Within r²SCAN, a (101)-oriented tetragonal Co$_5$Pt$_4$Ni$_4$ surface (I4/m, tetragonal) (10.2-Å-thick slab) is found to have a mean nearest-neighbor separation of 2.458 Å, a vertical distance between the film's topmost and bottommost nuclei of 9.671 Å and a min. internuclear distance of 2.411 Å.